Calculated properties

MgPd5Sn in #123 by LAK (remark: doubtful: it includes the strain energy of another functional's geometry) -> formation energy -0.38 eV per atom
K3AlF6 in Fm-3m, started as Immm by LDA -> formation energy -3.37 eV per atom [observed: K3AlF6 (I41/a): formation enthalpy -3358.1 kJ/mol]
LiPAsN in #24 by PBEsol -> formation energy -0.34 eV per atom
Ta3Nb3Pt2 in #25 by TM -> formation energy -0.40 eV per atom
CsZn4As3 in #123 by MS1 -> formation energy -0.29 eV per atom
ScSiSe3 in #148 by SevenNet-0+D3(BJ) (machine-learned potential) -> formation energy -1.10 eV per atom
Mn2Zr2CGe2 in #139 by RPA@PBEsol (remark: doubtful: it includes the strain energy of another functional's geometry) -> formation energy -0.61 eV per atom
MgNiGe2 in #63 by HSE06 -> formation energy -0.20 eV per atom
Li3Ge in #225 by RPA@PBEsol (remark: doubtful: it includes the strain energy of another functional's geometry) -> formation energy -0.33 eV per atom
GaAlPSb in #10 by LAK (remark: doubtful: it includes the strain energy of another functional's geometry) -> formation energy -0.13 eV per atom
Zn4Sn2S3Se3 in #8 by PBEsol -> formation energy -0.50 eV per atom
Ti3Br2Cl4 in P3m1 by rev-vdW-DF2 -> formation energy -1.61 eV per atom
Pb2CdSeTe2 in #139 by PET-OMat-S (machine-learned potential) -> formation energy -0.39 eV per atom
Rh5Pt in #189 by r2SCAN -> formation energy 0.05 eV per atom
SnPt2S2Se4 in #156 by r²SCAN+D3(BJ) -> formation energy -0.46 eV per atom
Cd3Zn3S2Se4 in Cm by r2SCAN -> formation energy -0.81 eV per atom
dreyerite (BiVO4) by WC (remark: doubtful: it includes the strain energy of another functional's geometry) -> formation energy -1.97 eV per atom
Ba3ScMn2O9 in #164 by PBEsol -> formation energy -2.60 eV per atom
Ag2SbInSe4 in #40 by PBEsol -> formation energy -0.15 eV per atom
ScInAl2N4 in #65 by HSE06 -> formation energy -0.91 eV per atom
LiZrPdTl in #215 by PBEsol -> formation energy -0.38 eV per atom
YCuAl4Ge2 in R-3m by MACE-MPA-0 (machine-learned potential) -> formation energy -0.35 eV per atom
Mg5Zr4 in #139 by r²SCAN+D3(BJ) -> formation energy 0.01 eV per atom
Co5Pb in #65 by LDA -> formation energy 0.25 eV per atom